First-principles data

According to scalar-relativistic PBE0, a single gas-phase pair of neutral Zn and Ge atoms (vs. E_cm, classical scattering on the repulsive part of V(r), lowest state found) (remark: not checked against measurements) has a σ_m at 100 eV of 3.65 Å², a σ_m at 300 eV of 2.33 Å², a σ_m at 1000 eV of 1.27 Å² and a σ_m at 3000 eV of 0.646 Å².

According to ωB97X-D3(BJ), gaseous SiF2Cl2⁻ (doublet, anion of: dichlorodifluorosilane) has a Hirshfeld charge on Si of 0.23 e, a charge on each fluorine atom by Hirshfeld partitioning of -0.25 e, a charge on each chlorine atom by Hirshfeld partitioning of -0.36 e, a Hirshfeld spin on Si of 0.57, a Hirshfeld ρ_s per F atom of 0.03 and a Hirshfeld ρ_s per Cl atom of 0.19.

At the harmonic transition-state theory on r2SCAN+rVV10//rev-vdW-DF2 level, cleavage of bromine from surface-bound SiBr3CH3, with SiBr2CH3 and Br both staying adsorbed, on Mo3Si(110) terminated by silicon (remark: the same calculation in rev-vdW-DF2 missed its lab check on barriers; an adsorbed state has a lower form, perhaps behind a barrier; DFT didn't follow the whole path) shows a log10(k_1/s⁻¹), forward step, T = 200 °C of 9.5, a log10(k_1/s⁻¹), forward step, T = 300 °C of 10.0 and a log10(k_1/s⁻¹), forward step, T = 400 °C of 10.3.

At the CCSD(T)//ωB97X-D3(BJ) level, gaseous Ru(allyl)I (name: (allyl)iodoruthenium) (remark: not checked against measurements) shows a vertical ionisation energy (VIE) of 7.98 eV and an AEA of 1.99 eV.

At the RPBE level, a 5-atom Co cluster on bare β-Mo2N(001) (unreacted with the surface) (remark: the same calculation in r2SCAN+rVV10 missed its lab check; rests on an intact structure that is metastable against reacting with the surface) shows an energy of the heaped or upright form less the flat-lying form of -0.21 eV.

According to DD-r2SCAN, a vanadium-for-titanium substitution in anatase TiO2 in I4_1/amd (lowest-energy configuration for each charge state) (remark: the supercell may bias an open shell's anisotropy; not checked against measurements) has an algebraically smallest eigenvalue of P_ij, the elastic dipole tensor, in the 0 charge state (positive if the crystal expands) of -3.3 eV, a second-largest principal component of the elastic dipole tensor for charge state 0 (positive if the defect expands the lattice) of -1.3 eV and a highest principal component of the elastic dipole tensor, P_max (charge state 0, positive for expansion of the host) of 0.4 eV.

At the optB88-vdW//r2SCAN+rVV10 level, an inhibitor layer of pyridine (bound by pyridine → C5H4N* + ½ H2) on clean (110) facet of W (supercell area of 1.48 nm²) (remark: r2SCAN+rVV10 missed its lab check on layers' densities and losses) shows a differential adsorption reaction energy per molecule, 4 → 4.7 molecules/nm² (negative = exothermic) of -1.38 eV and a differential adsorption reaction energy per molecule, 4.7 → 5.4 molecules/nm² (negative = exothermic) of 0.14 eV.

At the r2SCAN+rVV10 level, PH3 adsorbed on Si0.5Ge0.5(100), with OH on each dimer's Si and H on its Ge, on alternate sides of the row (coverage 0.82 per nm², intact) (remark: one random arrangement of the alloy) shows a net charge of the adsorbed species by Bader partitioning of 0.04 e and a vacuum energy level shift on adsorption of -0.19 eV.

According to r2SCAN, an O atom (bonded to 2 In and 2 Zn; 3.29 Å from the defect) at interstitial H (charge +1; as a hydroxyl; nearest metals Zn at 2.3 Å, Zn at 2.5 Å, In at 2.6 Å, Zn at 2.9 Å and In at 2.9 Å) in amorphous indium zinc oxide with an atomic In:Zn ratio of 1:1 (remark: such values missed their lab check; a learned potential made the glass) has a nuclear quadrupole coupling constant C_Q of ¹⁷O of 3.49 MHz and an EFG asymmetry parameter η of 0.35.

According to CCSD(T)//ωB97X-D3(BJ), the gas-phase dissociative electron attachment e⁻ + tBuCOOH → (CH3)2CC(O)OH + CH3⁻ (parent molecule: pivalic acid) (remark: not checked against measurements) has a thermochemical reaction threshold ΔE(0 K) of 3.33 eV.

At the DD-PBE0 level, amorphous indium zinc oxide (In:Zn = 5:1 in atomic ratio) with interstitial hydrogen (sample #5 (174 atoms), Fermi level at the CBM, relative to ½H2) (remark: a learned potential made the glass; not checked against measurements; includes a lasting rearrangement of the glass) shows a most-stable-site formation energy (charge -1, OH plus two adjacent trapped electrons) of -0.40 eV.

According to r2SCAN+rVV10, scandium- and phosphorus-doped TiO2 anatase (1 Sc and 1 P in place of titanium in 8 formula units) (fully optimized lattice, most stable atomic arrangement found) (remark: this method missed its lab check; these methods wrongly put other TiO2 phases below rutile) has a total energy with respect to the rutile phase of -34.8 meV per formula unit.

At the ωB97M-V/SMD//B3LYP-D4 level, the hydrolysis of the Si-H bond of Si(SiH3)(SnH3)(OH)-H (SiGeSn cluster model) in water (alt. to lowest path found, associative mechanism, pure H₂O, 3 additional explicit H₂O) (remark: this method missed its lab check; a structure keeps a stray imaginary mode) shows a ΔG‡ at 25 °C (maximum rise in G from the reactants or any prior minimum) of 113.6 kJ mol⁻¹.

According to ωB97M-V//ωB97X-D3(BJ), gaseous Zr(NH2)3(NMe2) (name: triamido(dimethylamido)zirconium) (remark: not checked against measurements; more diffuse functions might bind the anion more; the ion is at best metastable) has an AEA of -0.59 eV and an anion vertical detachment energy of 0.08 eV.

At the PBEsol on r2SCAN+rVV10 geometries level, perovskite BaTiO3 with 2 Zr for Ti in 8 formula units (one quasi-random cell, stress-free, space group Cm, pseudocubic axes a ≤ b ≤ c) (remark: this method missed its lab check) shows an electronic contribution to the permittivity along a of 5.60, an ε_∞ (E ∥ b) of 5.60 and a cc component of the high-frequency dielectric tensor ε_∞ of 5.29.

At the PBEsol ΔSCF on r2SCAN+rVV10 geometries level, a C atom (in C2H3O2; bonded to 2 O and C, and to La of the surface) of reacted acetic acid (split into C2H3O2 (on La) and H (on O)) on bare h-La2O3(0001) (0.83 nm⁻² coverage) (remark: not checked against measurements; other products may be lower; a little less sure, as it converged slowly) shows a C 1s core-level shift with respect to C bound to 2 O and another C in gaseous AcOH of -2.05 eV.